| formula | symmetry | case | method | remark | electrons' mean free path at 300 K [nm] |
|---|---|---|---|---|---|
| tetragonal Y3Ir2Zn | #123 | - | DFT (r2SCAN) | - | 11.06 |
| cubic MgScAu2 | #225 | - | DFT (r2SCAN) | - | 7.490 |
| InCuSb | F-43m | - | DFT (r2SCAN) | - | 8.691 |
| cubic NbNiGe | #216 | - | DFT (PBEsol) | doubtful | 1.306 |
| hexagonal HfTiB4 | #191 | 1 + 1 superlattice | DFT (PBEsol) | - | 42.33 |
| cubic RhSi2 | #225 | - | DFT (r2SCAN) | - | 4.948 |
| C15 Laves phase BaPd2 | Fd-3m | - | DFT (PBEsol) | doubtful | 23.61 |
| Ba2As | Fm-3m | - | DFT (r2SCAN) | - | 5.959 |
| VMo | Pm-3m | 1 + 1 superlattice | DFT (r2SCAN) | - | 11.35 |
| cubic Zr3Ga | #221 | - | DFT (PBEsol) | - | 4.954 |
| cubic MgYAu2 | #225 | - | DFT (r2SCAN) | - | 5.632 |
| LaYRuPd | F-43m | - | DFT (r2SCAN) | - | 8.996 |